Simulation summary

We ran HSE06+D3(BJ) on a sheet of Ta2CrS5Se (Cm) (2 layers) and found that its DOS within ~0.2 eV of EF is 0.227 states/eV per atom, its spin polarisation near the Fermi level is -100 % and its maximum local spin moment is 2.640 μB.

When trigonal B2C2HfSr (P-3m1) is calculated with PET-MAD-S 1.6 (machine-learned potential), the elastic stiffness coefficient c44 is 158.9 GPa, the Poisson's ratio (Hill) is 0.163, the longitudinal sound speed in the polycrystalline material is 7.138 km/s, the speed of sound (shear waves, polycrystal) is 4.528 km/s and the θD from the mean sound velocity is 679.2 K.

When orthorhombic Co4NiPt3 (Immm) is calculated with PBEsol, the formation enthalpy is -0.1 eV/atom.

When VRh3 (Pm-3m) is calculated with v2-sregTM, the DOS within ~0.4 eV of EF is 0.720 states/eV per atom.